Simulation summary

Q: What does ωB97X-D3(BJ) give for the gas-phase protolysis MoH2Cp2 + CH3CH2OH → MoH(CH3CH2O)Cp2 + H2?
A: The entropy change from separated reactants to the transition state on the singlet potential energy surface at 298 K and 1 bar is -154.3 J/(mol K) and the zero-point energy correction to the activation enthalpy from separated reactants (singlet pathway) is -14.0 kJ mol⁻¹.

Task: estimate the ωB97X-D3(BJ) result for the gas-phase reaction Hf(CH3)2Cp2 + HOSiH2OSiH2OH → Hf(OSiH2OSiH2OH)(CH3)Cp2 + CH4 (path: direct proton transfer from the second OH; second reactant: a molecular model of a pair of neighbouring silanols; surface modeled: silica).
Answer: entropy change from separated reactants to the transition state on the singlet potential energy surface at 298 K and 1 bar -221.5 J/(mol K) and zero-point energy correction to the activation enthalpy from separated reactants (singlet pathway) 2.1 kJ mol⁻¹

Task: estimate the ωB97X-D3(BJ) result for the gas-phase oxidative addition Rh(acac)(cod) + N2H4 → Rh(acac)(NH2)2(cod) (acac: acetylacetonate, cod: 1,5-cyclooctadiene) (remark: spin-contaminated).
Answer: entropy change from separated reactants to the transition state on the singlet potential energy surface at 298 K and 1 bar -169.9 J/(mol K) and zero-point energy correction to the activation enthalpy from separated reactants (singlet pathway) -4.4 kJ mol⁻¹

Q: What does ωB97X-D3(BJ) give for the gas-phase oxidative-addition pathway from RhCl(CO) + H2S to RhH(SH)Cl(CO)?
A: The entropy of activation at 298 K and 1 bar relative to the separated reactants on the triplet path is -118.8 J/(mol K) and the zero-point component of ΔH‡ for the S = 1 pathway vs. separated reactants is -2.5 kJ mol⁻¹.

Task: estimate the ωB97X-D3(BJ) result for the gas-phase abstraction Mo((CH3)3CN)2Cl2 + CH3 → Mo((CH3)3CN)2Cl + CH3Cl.
Answer: entropy of the doublet transition state relative to the separated reactants at 298 K and 1 bar -128.3 J/(mol K) and ZPE contribution to ΔH‡ relative to the separated reactants on the doublet surface 11.2 kJ mol⁻¹

Q: What does ωB97X-D3(BJ) give for the gas-phase proton-transfer reaction GeH2(OH)2 + H2O → GeH(OH)3 + H2?
A: The entropy change from separated reactants to the transition state on the singlet potential energy surface at 298 K and 1 bar is -150.8 J/(mol K) and the zero-point energy correction to the activation enthalpy from separated reactants (singlet pathway) is -2.7 kJ mol⁻¹.

Task: estimate the ωB97X-D3(BJ) result for the gas-phase protonolysis CpIr(cod) + N2H4 → Ir(NH2NH)(cod) + CpH (cod: 1,5-cyclooctadiene).
Answer: entropy change from separated reactants to the transition state on the singlet potential energy surface at 298 K and 1 bar -180.4 J/(mol K) and zero-point energy correction to the activation enthalpy from separated reactants (singlet pathway) -5.1 kJ mol⁻¹

Q: What does ωB97X-D3(BJ) give for the gas-phase silylation Ru(acac)2(CO)2 + SiH2Cl2 → Ru(SiHCl2)(acac)(CO)2 + Hacac (Hacac: acetylacetone (enol), acac: acetylacetonate)?
A: The entropy change from separated reactants to the transition state on the singlet potential energy surface at 298 K and 1 bar is -180.2 J/(mol K) and the zero-point energy correction to the activation enthalpy from separated reactants (singlet pathway) is -5.0 kJ mol⁻¹.

Task: estimate the ωB97X-D3(BJ) result for the gas-phase silylation MoCp2Cl2 + SiH4 → Mo(SiH3)CpCl2 + CpH.
Answer: entropy change from separated reactants to the transition state on the singlet potential energy surface at 298 K and 1 bar -149.0 J/(mol K) and zero-point energy correction to the activation enthalpy from separated reactants (singlet pathway) -0.8 kJ mol⁻¹

Task: estimate the ωB97X-D3(BJ) result for the gas-phase ligand exchange MoH2(EtCp)2 + Al(CH3)3 → MoH(EtCp)2(CH3) + AlH(CH3)2.
Answer: entropy change from separated reactants to the transition state on the singlet potential energy surface at 298 K and 1 bar -197.8 J/(mol K) and zero-point energy correction to the activation enthalpy from separated reactants (singlet pathway) 4.4 kJ mol⁻¹

Task: estimate the ωB97X-D3(BJ) result for the gas-phase oxidative addition of SiH2Cl2 to Rh(Me-amd)(CO)2 to give RhH(Me-amd)(SiHCl2)(CO)2 (Me-amd: N,N'-dimethylacetamidinate).
Answer: entropy change from separated reactants to the transition state on the singlet potential energy surface at 298 K and 1 bar -180.3 J/(mol K) and zero-point energy correction to the activation enthalpy from separated reactants (singlet pathway) 0.7 kJ mol⁻¹

Q: What does ωB97X-D3(BJ) give for the gas-phase oxidative addition MoHCp(CO)2 + CH3CH2I → MoH(C2H5)CpI(CO)2?
A: The entropy change from separated reactants to the transition state on the singlet potential energy surface at 298 K and 1 bar is -186.3 J/(mol K) and the zero-point energy correction to the activation enthalpy from separated reactants (singlet pathway) is 0.9 kJ mol⁻¹.

Q: What does ωB97X-D3(BJ) (ωB97X-V for some structures) give for the gas-phase protolysis W(CH3O)Cl5 + CH3OH → W(CH3O)2Cl4 + HCl?
A: The entropy change from separated reactants to the transition state on the singlet potential energy surface at 298 K and 1 bar is -179.5 J/(mol K) and the zero-point energy correction to the activation enthalpy from separated reactants (singlet pathway) is 0.1 kJ mol⁻¹.

Q: What does ωB97X-D3(BJ) give for the gas-phase protolysis Al(CH3CH(CH3)O)(CH3)2 + PH3 → Al(CH3)2(PH2) + CH3CH(CH3)OH?
A: The entropy change from separated reactants to the transition state on the singlet potential energy surface at 298 K and 1 bar is -167.0 J/(mol K) and the zero-point energy correction to the activation enthalpy from separated reactants (singlet pathway) is -0.2 kJ mol⁻¹.

Q: What does ωB97X-D3(BJ) give for the gas-phase protolysis Ga(CH3O)(CH3)2 + CH3OH → Ga(CH3O)2(CH3) + CH4?
A: The entropy change from separated reactants to the transition state on the singlet potential energy surface at 298 K and 1 bar is -169.0 J/(mol K) and the zero-point energy correction to the activation enthalpy from separated reactants (singlet pathway) is -5.6 kJ mol⁻¹.

Task: estimate the ωB97X-D3(BJ) result for the gas-phase oxidative-addition pathway from PtCl2(CO)2 + SiHCl3 to PtH(SiCl3)Cl2(CO)2.
Answer: entropy change from separated reactants to the transition state on the singlet potential energy surface at 298 K and 1 bar -160.7 J/(mol K) and zero-point energy correction to the activation enthalpy from separated reactants (singlet pathway) -3.3 kJ mol⁻¹